Simulation summary

| formula | space group | system | experiment | theory | remark | result |
|---|---|---|---|---|---|---|
| NaCaBO3 | #15 | - | - | r²SCAN | - | E_form -2.73 eV/atom |
| V8Al3B6 | #65 | - | - | r²SCAN | - | E_form -0.68 eV/atom |
| NaYS2 | #166 | temperature: 300 | - | Boltzmann equation in PET-MAD, on a structure that the potential relaxed and DFT didn't | - | fractional contribution of the wave-like channel to κ_ph at room temperature from the BTE using a machine-learning potential (MLP) 2 %; proportion of heat-carrying phonon scattering due to 4-phonon interactions at room temperature (Peierls-Boltzmann equation, machine-learning force field) 11 %; MLIP-BTE mean free path Λ_50 at 50% thermal conductivity accumulation at room temperature 18.7 nm |
| TlHBr2 | #140 | - | - | r²SCAN+rVV10 | - | pressure derivative of the average refractive index (dn/dP) 58.38 10⁻³ per GPa; highest photoelastic stress coefficient 17.2 per TPa; maximum acousto-optical figure of merit n⁶p²/(ρv³) for longitudinal sound waves 151.67 10⁻¹⁵ s³/kg; maximum Brillouin figure of merit n⁷p²/(ρv) 1103.5 10⁻⁹ m² s/kg |
| LaDyAl4 | #216 | - | - | r²SCAN | - | E_form -0.54 eV/atom |
| LiHg3 | #194 | - | - | r²SCAN+rVV10 | - | atomic volume 20.5 Å³/atom |
| YH3 | #225 | - | YH3 (P-3c1): formation enthalpy -64 kcal/mol (298.15 K) | r²SCAN | - | E_form -0.63 eV/atom |
| LiCuTe2 | #25 | - | - | r²SCAN+rVV10, for the best-conducting or the mean polarisation | - | energy of the lowest-lying plasmon mode for the most conducting or the mean polarization 16.16 eV |
| Ag3SBr4Cl | Cm | no spin | - | r²SCAN+rVV10 | - | volumetric mass density 5.03 g/cm³; E_coh 2.49 eV/atom |
| ZnTi3N2 | #164 | - | - | r²SCAN | - | E_form -1.40 eV/atom |
| TlNiTiTe3 | #11 | - | - | r²SCAN, with a core hole | - | mean E_B(Te 3d5/2) with the core hole included 572.20 eV; site-to-site spread in Te 3d5/2 binding energy (max − min) 0.44 eV |
| TlPaO3 | Pm-3m | - | - | HSE06, on the structure from r²SCAN | - | optical dielectric constant ε_∞ calculated with HSE06 5.13 |
| full-Heusler DyPd2Bi | - | compare: mixture | - | LDA against the same mixture | - | LDA energy relative to the mixture of competing phases 102 meV per atom |
| Li2Ni5FeO8 | #65 | - | - | r²SCAN+U | - | volumetric mass density 5.75 g/cm³; decomposition energy ΔE_d (compound minus competing phases) 25 meV per atom; electronic DOS g(E_F) 0.13 per eV per atom |
| K2NbO3(OH) | #7 | - | - | r²SCAN | without LO-TO splitting | ω_max(Γ) 3762 1/cm |
| PbSb2S4 | R-3m | - | - | r²SCAN | - | electron effective mass 0.27 m0 |